Calculated properties

a-SiO2 slab with 4.1 surface OH per nm², reaction O-H* + Hf(NMe2)4 → O-Hf(NMe2)3* + HNMe2 (Hf(NMe2)4 = tetrakis(dimethylamido)hafnium) at a full inhibitor layer of acetic acid (bound by AcOH + OH* → C2H3O2* + H2O; 3.4 per nm²), less one molecule per cell,, 1.45 nm² cell, gas at 10 Pa
functional: transition-state theory on r2SCAN+rVV10
remark: not checked against measurements; from a constrained structure, not a true saddle; one patch of a glass that a learned potential made; the slab has a lower form; with estimated vibrations
log10(r_net / s⁻¹) per site at 150 °C, competing reactions neglected: 3.9
log10(r_net / s⁻¹) per site at 250 °C, competing reactions neglected: 2.5
log10(r_net / s⁻¹) per site at 350 °C, competing reactions neglected: 1.3

a-HfO2 slab with 6.7 surface OH per nm², reaction O-H* + Hf(NMe2)4 → O-Hf(NMe2)3* + HNMe2 (Hf(NMe2)4 = tetrakis(dimethylamido)hafnium) at a full inhibitor layer of pyrrole (bound by pyrrole + OH* → C4H4N* + H2O; 3.3 per nm²), less one molecule per cell,, 1.19 nm² cell, gas at 10 Pa
functional: transition-state theory on rev-vdW-DF2//r2SCAN+rVV10
remark: not checked against measurements; from a constrained structure, not a true saddle; one patch of a glass that a learned potential made; the top may be a constrained point on the way into the layer; with estimated vibrations
log10(r_net / s⁻¹) per site at 150 °C, competing reactions neglected: -1.6
log10(r_net / s⁻¹) per site at 250 °C, competing reactions neglected: -2.8
log10(r_net / s⁻¹) per site at 350 °C, competing reactions neglected: -3.5

Cu(111) (clean surface), reaction Ru(chd)(CO)3 → Ru(CO)3* + chd* (Ru(chd)(CO)3 = tricarbonyl(1,3-cyclohexadiene)ruthenium), 0.88 nm² cell, gas at 10 Pa
functional: transition-state theory on r2SCAN+rVV10
remark: this method missed its lab check on sticking probabilities; a lower path may exist; a lower, reacted state exists; crowded by its periodic images; the product can fall back, so it assumes a further step that takes 1 s
log10(r_net / s⁻¹) per site at 150 °C, competing reactions neglected: 4.2
log10(r_net / s⁻¹) per site at 250 °C, competing reactions neglected: 3.9
log10(r_net / s⁻¹) per site at 350 °C, competing reactions neglected: 1.6
log10(r_net / s⁻¹) per site at 450 °C, competing reactions neglected: -0.3

amorphous Ta2O5 with 4.7 OH per nm², reaction O-H* + Ru(PhEt)(Et-chd) → O-Ru(PhEt)(Et-chd·H)* (Ru(PhEt)(Et-chd) = (1-ethyl-1,4-cyclohexadiene)(ethylbenzene)ruthenium), 1.27 nm² cell, gas at 10 Pa
functional: transition-state theory on optB88-vdW//r2SCAN+rVV10
remark: r2SCAN+rVV10 missed its lab check on sticking probabilities; a lower path may exist; a structure isn't fully relaxed; one patch of a glass that a learned potential made; the path runs on past a lower product; the product can fall back, so it assumes a further step that takes 1 s; the slab has a lower form; with estimated vibrations
log10(r_net / s⁻¹) per site at 150 °C, competing reactions neglected: -6.6
log10(r_net / s⁻¹) per site at 250 °C, competing reactions neglected: -5.7
log10(r_net / s⁻¹) per site at 350 °C, competing reactions neglected: -6.9
log10(r_net / s⁻¹) per site at 450 °C, competing reactions neglected: -8.1

amorphous Si3N4 with 4.3 NH2 and 4.3 NH per nm², reaction N-H* + ZrCp(NMe2)3 → N-Zr(C5H5)(NMe2)2* + HNMe2 (ZrCp(NMe2)3 = (cyclopentadienyl)tris(dimethylamido)zirconium), 1.16 nm² cell, gas at 10 Pa
functional: transition-state theory on HSE06-D3(BJ)//r2SCAN+rVV10
remark: r2SCAN+rVV10 missed its lab check on sticking probabilities; its edge-sharing tetrahedra may be unusually reactive; one patch of a glass that a learned potential made; the slab has a lower form
log10(r_net / s⁻¹) per site at 150 °C, competing reactions neglected: 3.7
log10(r_net / s⁻¹) per site at 250 °C, competing reactions neglected: 2.4
log10(r_net / s⁻¹) per site at 350 °C, competing reactions neglected: 1.3
log10(r_net / s⁻¹) per site at 450 °C, competing reactions neglected: 0.6

F-terminated amorphous Al2O3 (7.2 F nm⁻²), reaction Ru(tmm)(CO)3 → Ru(tmm)(CO)2* + CO (Ru(tmm)(CO)3 = tricarbonyl(trimethylenemethane)ruthenium), 1.11 nm² cell, gas at 10 Pa
functional: transition-state theory on rev-vdW-DF2//r2SCAN+rVV10
remark: this method missed its lab check on sticking probabilities; one patch of a glass that a learned potential made; the slab has a lower form
log10(r_net / s⁻¹) per site at 150 °C, competing reactions neglected: -9.9
log10(r_net / s⁻¹) per site at 250 °C, competing reactions neglected: -8.2
log10(r_net / s⁻¹) per site at 350 °C, competing reactions neglected: -7.0
log10(r_net / s⁻¹) per site at 450 °C, competing reactions neglected: -6.1

W(110) (clean surface), reaction HfCl4 → HfCl3* + Cl* at a full inhibitor layer of diethyl sulfide (bound by Et2S → C2H5S* + C2H5*; 2.7 per nm²), 1.48 nm² cell, gas at 10 Pa
functional: transition-state theory on rev-vdW-DF2//r2SCAN+rVV10
remark: not checked against measurements; from a constrained structure, not a true saddle; the product can fall back, so it assumes a further step that takes 1 s; the top may be a constrained point on the way into the layer; with estimated vibrations
log10(r_net / s⁻¹) per site at 150 °C, competing reactions neglected: -6.5
log10(r_net / s⁻¹) per site at 250 °C, competing reactions neglected: -7.9
log10(r_net / s⁻¹) per site at 350 °C, competing reactions neglected: -8.8

Ru(0001) (clean surface), reaction Ru(tmm)(CO)3 → C7H5O3Ru* + H* (by C-H scission; Ru(tmm)(CO)3 = tricarbonyl(trimethylenemethane)ruthenium) at a full inhibitor layer of 1,3-dimethylimidazol-2-ylidene (bound by IMe → C5H7N2* + ½ H2; 3.8 per nm²), 1.57 nm² cell, gas at 10 Pa
functional: transition-state theory on r2SCAN+rVV10
remark: not checked against measurements; from a constrained structure, not a true saddle; the final products' energy is unknown; with estimated vibrations
log10(r_net / s⁻¹) per site at 150 °C, competing reactions neglected: -43.1
log10(r_net / s⁻¹) per site at 250 °C, competing reactions neglected: -35.1
log10(r_net / s⁻¹) per site at 350 °C, competing reactions neglected: -29.6

Mo(110) (clean surface), reaction [C4H9S]* + Mo(CO)6 → [C4H9S]Mo(CO)5* + CO at a full inhibitor layer of butanethiol (bound by BuSH → C4H9S* + ½ H2; 5.9 per nm²), less one molecule per cell,, 1.54 nm² cell, gas at 10 Pa
functional: transition-state theory on rev-vdW-DF2//r2SCAN+rVV10
remark: not checked against measurements; from a constrained structure, not a true saddle; the final products' energy is unknown; with estimated vibrations
log10(r_net / s⁻¹) per site at 150 °C, competing reactions neglected: -29.1
log10(r_net / s⁻¹) per site at 250 °C, competing reactions neglected: -24.2
log10(r_net / s⁻¹) per site at 350 °C, competing reactions neglected: -20.9

a-TiO2 slab with 4.1 surface OH per nm², reaction MoOF4 → MoOF3* + F*, 1.46 nm² cell, gas at 10 Pa
functional: transition-state theory on ωB97M-V//r2SCAN+rVV10
remark: r2SCAN+rVV10 missed its lab check on sticking probabilities; a lower path may exist; one patch of a glass that a learned potential made; the product can fall back, so it assumes a further step that takes 1 s; with estimated vibrations
log10(r_net / s⁻¹) per site at 150 °C, competing reactions neglected: -0.3
log10(r_net / s⁻¹) per site at 250 °C, competing reactions neglected: -1.5
log10(r_net / s⁻¹) per site at 350 °C, competing reactions neglected: -3.5
log10(r_net / s⁻¹) per site at 450 °C, competing reactions neglected: -4.9

wurtzite CoO(0001) with 5.7 bridging OH per nm² (a model of cobalt's native oxide), reaction HfCp(OMe)3 → Hf(C5H5)(OMe)2* + OMe* (HfCp(OMe)3 = (cyclopentadienyl)trimethoxohafnium), 1.40 nm² cell, gas at 10 Pa
functional: transition-state theory on optB88-vdW//r2SCAN+rVV10
remark: r2SCAN+rVV10 missed its lab check on sticking probabilities; includes a rearrangement of the surface; other bonds change too; the product can fall back, so it assumes a further step that takes 1 s; the saddle may be that of another motion; this method nearly closes the oxide's gap; with estimated vibrations
log10(r_net / s⁻¹) per site at 150 °C, competing reactions neglected: 0.0
log10(r_net / s⁻¹) per site at 250 °C, competing reactions neglected: 0.0
log10(r_net / s⁻¹) per site at 350 °C, competing reactions neglected: -2.4
log10(r_net / s⁻¹) per site at 450 °C, competing reactions neglected: -4.7

bare C54-TiSi2(001), reaction [C4H9S]* + Hf(NMe2)4 → NMe2* + [C4H9S]Hf(NMe2)3 (Hf(NMe2)4 = tetrakis(dimethylamido)hafnium) at a full inhibitor layer of butanethiol (bound by BuSH → C4H9S* + H*; 5.1 per nm²), less one molecule per cell,, 1.57 nm² cell, gas at 10 Pa
functional: transition-state theory on rev-vdW-DF2//r2SCAN+rVV10
remark: not checked against measurements; from a constrained structure, not a true saddle; the slab has a lower form; the true top may be higher; with estimated vibrations
log10(r_net / s⁻¹) per site at 150 °C, competing reactions neglected: -29.5
log10(r_net / s⁻¹) per site at 250 °C, competing reactions neglected: -25.2
log10(r_net / s⁻¹) per site at 350 °C, competing reactions neglected: -22.3

Si(100)-p(2×2) (bare surface, buckled dimers), reaction SiH3Me → SiH2Me* + H* (SiH3Me = methylsilane), 1.18 nm² cell, gas at 10 Pa
functional: transition-state theory on HSE06-D3(BJ)//r2SCAN+rVV10
remark: r2SCAN+rVV10 missed its lab check on sticking probabilities; a lower path may exist
log10(r_net / s⁻¹) per site at 150 °C, competing reactions neglected: 4.5
log10(r_net / s⁻¹) per site at 250 °C, competing reactions neglected: 4.1
log10(r_net / s⁻¹) per site at 350 °C, competing reactions neglected: 3.7
log10(r_net / s⁻¹) per site at 450 °C, competing reactions neglected: 3.3

Ge(100)-(2×1), with one H on each dimer atom, reaction Ge-H* + SiMe3(NMe2) → Ge-SiMe3* + HNMe2 (SiMe3(NMe2) = (dimethylamino)trimethylsilane), 1.28 nm² cell, gas at 10 Pa
functional: transition-state theory on optB88-vdW//r2SCAN+rVV10
remark: r2SCAN+rVV10 missed its lab check on sticking probabilities
log10(r_net / s⁻¹) per site at 150 °C, competing reactions neglected: -6.4
log10(r_net / s⁻¹) per site at 250 °C, competing reactions neglected: -5.5
log10(r_net / s⁻¹) per site at 350 °C, competing reactions neglected: -4.9
log10(r_net / s⁻¹) per site at 450 °C, competing reactions neglected: -4.5

amorphous WO3 with 4.1 OH/nm² (model of the native oxide on W), reaction C3H9OSi* + H* → C3H10OSi at a full inhibitor layer of (dimethylamino)trimethylsilane (bound by SiMe3(NMe2) + H* → SiC3H9* + C2H7N; 2.7 per nm²), 1.46 nm² cell
functional: transition-state theory on HSE06-D3(BJ)//r2SCAN+rVV10
remark: r2SCAN+rVV10 missed its lab check on layers' densities and losses; no saddle was found; one patch of a glass that a learned potential made; the loss may only thin the layer
log10(r_net / s⁻¹) per site at 150 °C, competing reactions neglected: -11.8
log10(r_net / s⁻¹) per site at 250 °C, competing reactions neglected: -5.9
log10(r_net / s⁻¹) per site at 350 °C, competing reactions neglected: -1.8
log10(r_net / s⁻¹) per site at 450 °C, competing reactions neglected: 1.1